Simulation summary

Compound; Symmetry; Case; Functional; Remark; Result; experimental value
orthorhombic Mg2Cu; Fddd; axes a < b < c; r2SCAN; -; "lattice parameter along the a axis 5.229 Å; unit-cell parameter b 8.949 Å; unit cell dimension c 18.194 Å"; a = 9.07 Å (oF48, on the paper's own axes)
adsorbed NH3 + adsorbed Cl → adsorbed NH2 + adsorbed HCl on Al-terminated RuAl(100); -; -; RPBE//rev-vdW-DF2; not checked against measurements; energy of reaction with all species adsorbed separately 1.47 eV; -
MnP-type NiSi; Pnma; Al on Si's site; PBEsol; not checked against measurements; "change in defect formation energy at -1.5% volumetric strain under hydrostatic deformation 28 meV; change in defect formation energy at +1.5% volumetric strain under hydrostatic deformation -28 meV; formation energy shift under -2% in-plane biaxial strain on (001) 30 meV; formation energy shift under +2% in-plane biaxial strain on (001) -64 meV; change in defect formation energy at -1% strain under uniaxial stress along [100] 4 meV; change in defect formation energy at +1% strain under uniaxial stress along [100] -7 meV"; -
orthorhombic Si2N2O; Cmc21; point defect Fe_{Si}, charge 0, spin 2, about C1 symmetry, nucleus: Si with 1 O at 1.62 Å and 3 N at 1.71 to 1.73 Å, 2.98 Å from the atom with the most spin; DD-PBE0 on HSE06 geometries; -; integrated spin magnetization in the atom's Voronoi volume 0.010 electrons; -